1. bimolecular gas-phase exchange TiH3Br + AlH3 → TiH4 + AlH2Br: collision-limit rate theory on CCSD(T)//ωB97X-D3(BJ) (remark: not checked against measurements; no saddle was found, and the real rate may be far lower; the pair may be trapped as a complex) log10 rate constant (upper bound, cm3 molecule-1 s-1, 100 °C, high-P limit) -17.8, log10 rate constant (upper bound, cm3 molecule-1 s-1, 200 °C, high-P limit) -16.0, log10 rate constant (upper bound, cm3 molecule-1 s-1, 300 °C, high-P limit) -14.8, log10 rate constant (upper bound, cm3 molecule-1 s-1, 400 °C, high-P limit) -14.0
2. the gas-phase protolysis Sc(CH3O)2Br + CH3OH → Sc(CH3O)3 + HBr: collision-limit rate theory on r2SCAN-D4//ωB97X-D3(BJ) (remark: the same calculation in ωB97M-V missed its lab check on rates; no saddle was found, and the real rate may be far lower) log10 rate constant (upper bound, cm3 molecule-1 s-1, 100 °C, high-P limit) -16.7, log10 rate constant (upper bound, cm3 molecule-1 s-1, 200 °C, high-P limit) -15.2, log10 rate constant (upper bound, cm3 molecule-1 s-1, 300 °C, high-P limit) -14.3, log10 rate constant (upper bound, cm3 molecule-1 s-1, 400 °C, high-P limit) -13.6
3. bimolecular gas-phase exchange MoH(O)2Br + BH3 → MoH2(O)2 + BH2Br: collision-limit rate theory on PW6B95-D3(BJ)//ωB97X-D3(BJ) (remark: not checked against measurements; no saddle was found, and the real rate may be far lower; the pair may be trapped as a complex) log10 rate constant (upper bound, cm3 molecule-1 s-1, 100 °C, high-P limit) -18.4, log10 rate constant (upper bound, cm3 molecule-1 s-1, 200 °C, high-P limit) -16.4, log10 rate constant (upper bound, cm3 molecule-1 s-1, 300 °C, high-P limit) -15.1, log10 rate constant (upper bound, cm3 molecule-1 s-1, 400 °C, high-P limit) -14.2